Computed values

compound, symmetry, theory, result
VAu7, Fm-3m, PET-OMat-S (machine-learned potential), modulus of rigidity (Hill average) 16.26 GPa; Hill-averaged Young's modulus 46.84 GPa; elastic tensor component C11 144.4 GPa; elastic tensor component C12 125.0 GPa; elastic tensor component C44 22.94 GPa; Hill-averaged Poisson ratio 0.441
Cl3 I3 In1 Na3, No. 1, DFT (PBEsol), modulus of rigidity (Hill average) 6.83 GPa; Hill-averaged Young's modulus 18.23 GPa; highest phonon frequency at q = 0 for the cell used in the calculation 225.0 1/cm; Hill-averaged Poisson ratio 0.335; longitudinal sound velocity v_l (polycrystalline) 2.751 km s⁻¹; isotropic aggregate V_S 1.372 km s⁻¹
ordered Sn0.6Si0.4, No. 141, GFN1-xTB (tight binding), modulus of rigidity (Hill average) 20.95 GPa; Hill-averaged Young's modulus 56.80 GPa; elastic tensor component C11 96.37 GPa; elastic tensor component C12 45.85 GPa; elastic tensor component C13 55.39 GPa; elastic tensor component C33 84.54 GPa
C1 Ge3 Si3 Sn1, No. 160, MACE-MPA-0 (machine-learned potential), modulus of rigidity (Hill average) 35.35 GPa; Hill-averaged Young's modulus 92.23 GPa; elastic tensor component C11 135.0 GPa; elastic tensor component C12 58.34 GPa; elastic tensor component C13 45.45 GPa; elastic tensor component C33 139.8 GPa
ScInGaAl3P6, P3, GFN1-xTB (tight binding), modulus of rigidity (Hill average) 25.47 GPa; Hill-averaged Young's modulus 67.80 GPa; highest phonon frequency at q = 0 for the cell used in the calculation 420.5 1/cm; Hill-averaged Poisson ratio 0.331; longitudinal sound velocity v_l (polycrystalline) 5.669 km s⁻¹; isotropic aggregate V_S 2.849 km s⁻¹
rock salt magnesium selenide, -, DFT (PBEsol), modulus of rigidity (Hill average) 44.55 GPa; Hill-averaged Young's modulus 108.9 GPa; energy relative to zinc blende -49.98 meV atom⁻¹; Hill-averaged Poisson ratio 0.223; longitudinal sound velocity v_l (polycrystalline) 5.425 km s⁻¹
Ag1 F6 Li1 Pb1, No. 149, SevenNet-0 (machine-learned potential), modulus of rigidity (Hill average) 5.38 GPa; Hill-averaged Young's modulus 15.30 GPa; elastic tensor component C11 49.38 GPa; elastic tensor component C12 35.88 GPa; elastic tensor component C13 21.95 GPa; elastic tensor component C33 39.51 GPa
Li1 Pb1 Rh1 Zr1, No. 216, PET-OMAD-S+D3(BJ) (machine-learned potential), modulus of rigidity (Hill average) 57.62 GPa; Hill-averaged Young's modulus 151.4 GPa; elastic tensor component C11 181.3 GPa; elastic tensor component C12 112.1 GPa; elastic tensor component C44 81.07 GPa; Hill-averaged Poisson ratio 0.313
Cl4 O1 Rb1 V1, No. 5, HSE06 hybrid DFT, modulus of rigidity (Hill average) 2.98 GPa; Hill-averaged Young's modulus 7.66 GPa; highest phonon frequency at q = 0 for the cell used in the calculation 1114 1/cm; Hill-averaged Poisson ratio 0.287; longitudinal sound velocity v_l (polycrystalline) 2.005 km s⁻¹; isotropic aggregate V_S 1.097 km s⁻¹
Cd2 K1 Rb1 S4 Sr1, No. 8, DFT (PBEsol), "modulus of rigidity (Hill average) 13.34 GPa; Hill-averaged Young's modulus 34.12 GPa; highest phonon frequency at q = 0 for the cell used in the calculation 295.8 1/cm; E_mix (ref. Rb2SrCd2S4 and K2SrCd2S4, both C2/m) 0.814 meV atom⁻¹; Hill-averaged Poisson ratio 0.279; longitudinal sound velocity v_l (polycrystalline) 3.377 km s⁻¹"
CsKGe2F6, Pm, SevenNet-l3i5+D3(BJ) (machine-learned potential), "modulus of rigidity (Hill average) 7.21 GPa; Hill-averaged Young's modulus 18.59 GPa; highest phonon frequency at q = 0 for the cell used in the calculation 457.4 1/cm; E_mix (ref. KGeF3 and CsGeF3, both P21/m) 9.307 meV atom⁻¹; Hill-averaged Poisson ratio 0.289; longitudinal sound velocity v_l (polycrystalline) 2.647 km s⁻¹"
BeCd2HgTe4, I-42m, PET-OMat-S (machine-learned potential), modulus of rigidity (Hill average) 17.13 GPa; Hill-averaged Young's modulus 44.79 GPa; elastic tensor component C11 53.11 GPa; elastic tensor component C12 31.00 GPa; elastic tensor component C13 31.76 GPa; elastic tensor component C33 53.71 GPa
Zr2MgIn, Cmmm, PET-OMAD-S (machine-learned potential), modulus of rigidity (Hill average) 35.23 GPa; Hill-averaged Young's modulus 92.69 GPa; Hill-averaged Poisson ratio 0.316; longitudinal sound velocity v_l (polycrystalline) 4.545 km s⁻¹; isotropic aggregate V_S 2.360 km s⁻¹; Debye temperature from elastic constants 284.5 K
Cu3 Ru1 Sc4, No. 229, PET-OMAD-S (machine-learned potential), "modulus of rigidity (Hill average) 45.16 GPa; Hill-averaged Young's modulus 118.6 GPa; highest phonon frequency at q = 0 for the cell used in the calculation 251.2 1/cm; E_mix (ref. ScRu and ScCu, both Pm-3m) -30.66 meV atom⁻¹; Hill-averaged Poisson ratio 0.313; longitudinal sound velocity v_l (polycrystalline) 5.256 km s⁻¹"
CaLa2ZrO6, R3, MACE-MPA-0+D3(BJ) (machine-learned potential), modulus of rigidity (Hill average) 52.49 GPa; Hill-averaged Young's modulus 135.9 GPa; elastic tensor component C11 220.8 GPa; elastic tensor component C12 109.8 GPa; elastic tensor component C13 64.68 GPa; elastic tensor component C33 129.0 GPa
As1 In6 N2 P2 Sb1, No. 1, PET-MAD-S 1.6 (machine-learned potential), modulus of rigidity (Hill average) 32.02 GPa; Hill-averaged Young's modulus 83.93 GPa; highest phonon frequency at q = 0 for the cell used in the calculation 509.0 1/cm; Hill-averaged Poisson ratio 0.311; H_V (empirical estimate) 4.835 GPa; longitudinal sound velocity v_l (polycrystalline) 4.494 km s⁻¹
Al1 Ga1 Te3, No. 161, r2SCAN meta-GGA, modulus of rigidity (Hill average) 19.30 GPa; Hill-averaged Young's modulus 51.93 GPa; elastic tensor component C11 90.02 GPa; elastic tensor component C12 48.80 GPa; elastic tensor component C13 32.18 GPa; elastic tensor component C33 98.00 GPa
Au1 Li1 O2 Te2 Y2, No. 115, DFT (PBEsol), modulus of rigidity (Hill average) 35.72 GPa; Hill-averaged Young's modulus 92.41 GPa; elastic tensor component C11 144.4 GPa; elastic tensor component C12 49.98 GPa; elastic tensor component C13 48.31 GPa
Cd4ZnS3Se2, R3m, Stillinger-Weber (force field), modulus of rigidity (Hill average) 37.93 GPa; Hill-averaged Young's modulus 94.63 GPa; elastic tensor component C11 116.5 GPa; elastic tensor component C12 37.10 GPa; elastic tensor component C13 33.68 GPa; elastic tensor component C33 120.0 GPa
CuPb2As3, Cc, PET-MAD-S 1.6 (machine-learned potential), modulus of rigidity (Hill average) 19.37 GPa; Hill-averaged Young's modulus 51.73 GPa; Hill-averaged Poisson ratio 0.335; longitudinal sound velocity v_l (polycrystalline) 3.327 km s⁻¹; isotropic aggregate V_S 1.656 km s⁻¹; Debye temperature from elastic constants 183.2 K
Ge1 In1 La2, No. 38, SevenNet-0 (machine-learned potential), modulus of rigidity (Hill average) 13.94 GPa; Hill-averaged Young's modulus 38.57 GPa; Hill-averaged Poisson ratio 0.383; longitudinal sound velocity v_l (polycrystalline) 3.384 km s⁻¹; isotropic aggregate V_S 1.472 km s⁻¹; Debye temperature from elastic constants 159.3 K
ordered Cd0.2Hg0.8S, No. 82, PET-OMAD-S (machine-learned potential), modulus of rigidity (Hill average) 14.69 GPa; Hill-averaged Young's modulus 40.69 GPa; elastic tensor component C11 74.54 GPa; elastic tensor component C12 48.43 GPa; elastic tensor component C13 54.06 GPa; elastic tensor component C33 68.82 GPa
Mg3Hg3S4Se2, P3m1, PET-OMAD-S+D3(BJ) (machine-learned potential), modulus of rigidity (Hill average) 13.00 GPa; Hill-averaged Young's modulus 36.27 GPa; elastic tensor component C11 76.39 GPa; elastic tensor component C12 53.47 GPa; elastic tensor component C13 44.26 GPa; elastic tensor component C33 80.67 GPa
Ru1 Zn2 Zr3, No. 123, PET-OMat-S (machine-learned potential), modulus of rigidity (Hill average) 41.65 GPa; Hill-averaged Young's modulus 112.1 GPa; elastic tensor component C11 170.9 GPa; elastic tensor component C12 97.51 GPa; elastic tensor component C13 104.6 GPa; elastic tensor component C33 141.3 GPa
B1 Nb1 O4, No. 216, BLYP, modulus of rigidity (Hill average) 34.78 GPa; Hill-averaged Young's modulus 95.32 GPa; elastic tensor component C11 153.9 GPa; elastic tensor component C12 106.6 GPa; elastic tensor component C44 45.08 GPa
Ba1 La1 O4 Sr2, No. 8, MACE-MPA-0 (machine-learned potential), "modulus of rigidity (Hill average) 41.14 GPa; Hill-averaged Young's modulus 102.6 GPa; highest phonon frequency at q = 0 for the cell used in the calculation 307.4 1/cm; E_mix (ref. Ba3LaO4 and Sr3LaO4, both C2/m) 5.772 meV atom⁻¹; Hill-averaged Poisson ratio 0.247; longitudinal sound velocity v_l (polycrystalline) 4.681 km s⁻¹"
Ca2 La4 Mn2 N1 O1, No. 139, PET-OMat-S (machine-learned potential), modulus of rigidity (Hill average) 28.97 GPa; Hill-averaged Young's modulus 73.42 GPa; elastic tensor component C11 96.78 GPa; elastic tensor component C12 39.09 GPa; elastic tensor component C13 33.33 GPa; elastic tensor component C33 73.55 GPa
Ga2 S1 Se2, No. 44, DFT (PBEsol), modulus of rigidity (Hill average) 21.35 GPa; Hill-averaged Young's modulus 52.59 GPa; Hill-averaged Poisson ratio 0.232; longitudinal sound velocity v_l (polycrystalline) 3.621 km s⁻¹; isotropic aggregate V_S 2.139 km s⁻¹
K2SrIn, P4/mmm, PET-OMat-S (machine-learned potential), modulus of rigidity (Hill average) 4.09 GPa; Hill-averaged Young's modulus 10.48 GPa; elastic tensor component C11 14.21 GPa; elastic tensor component C12 3.14 GPa; elastic tensor component C13 6.59 GPa; elastic tensor component C33 10.34 GPa
Ag1 Hg2 In1 S1 Se3, No. 8, PET-OMat-S (machine-learned potential), "modulus of rigidity (Hill average) 13.41 GPa; Hill-averaged Young's modulus 36.24 GPa; highest phonon frequency at q = 0 for the cell used in the calculation 253.7 1/cm; E_mix (ref. AgHg2InS4 and AgHg2InSe4, both Cm) 8.142 meV atom⁻¹; Hill-averaged Poisson ratio 0.352; longitudinal sound velocity v_l (polycrystalline) 3.026 km s⁻¹"
Ag4 Ba1 Mg2, No. 139, DFT (PBEsol), modulus of rigidity (Hill average) 22.89 GPa; Hill-averaged Young's modulus 60.49 GPa; elastic tensor component C11 98.93 GPa; elastic tensor component C12 48.43 GPa; elastic tensor component C13 29.48 GPa; elastic tensor component C33 97.53 GPa
Pt2 Sc3 Zn1, No. 123, HSE06 hybrid DFT, modulus of rigidity (Hill average) 56.01 GPa; Hill-averaged Young's modulus 144.3 GPa; elastic tensor component C11 180.4 GPa; elastic tensor component C12 96.33 GPa; elastic tensor component C13 74.97 GPa; elastic tensor component C33 170.0 GPa